First-principles data

* Hg3PbS4 (P-43m): N12-SX (remark: doubtful: the cell and its end members may not have kept one structure) energy of mixing from HgS and PbS in the F-43m structure 20.59 meV/atom